Calculated properties

Crystal & Space group & System & Method & Remark & Static dielectric constant & experimental value \\
\hline
CsRbIn2Cl6 & Cm, #8 & - & r²SCAN & - & 5.1 & - \\
ZnAlNO & Pca2_1, #29 & - & GGA-PBEsol & - & 9.2 & - \\
sphalerite (ZnS) & - & [001] axis strained uniaxially by +1% & r2SCAN+D4 & - & 8.4 & unstrained ZnS (sphalerite, F-43m): static permittivity = 8.3 (mineral) \\
Bi2Si2O7 & C2/m, #12 & under 3 GPa pressure & r²SCAN & - & 16.4 & - \\
moganite (SiO2) & C2/c, #15 & +3% equibiaxial strain in (100) & GGA-PBEsol & - & 4.4 & unstrained SiO2 (amorphous, fused quartz): static permittivity = 3.78 (at 1 kHz) \\
K4ZnSb2 & R-3m, #166 & -2% equibiaxial strain in (10-10) & GGA-PBEsol & doubtful & 8.4 & - \\
Na2YBiTe4 & P2/m & - & GGA-PBEsol & - & 23.4 & - \\
CsRbCaH4 & I4mm, #107 & applied [100]–[001] shear of +4.5% & r²SCAN & - & 8.4 & - \\
Hf2SnTiO8 & Cmm2, #35 & - & r²SCAN & doubtful: two programs disagree under PBEsol & 38.5 & - \\
KInO2 & P6_3/mmc, #194 & +2% biaxial strain in (11-20), no Poisson relaxation & GGA-PBEsol & - & 11.5 & - \\
Al3InS6 & Cm & +3% biaxial strain in the (001) plane & r²SCAN & - & 6.5 & - \\
Ca2HfZrO6 & C2/m & - & GGA-PBEsol & - & 25.3 & - \\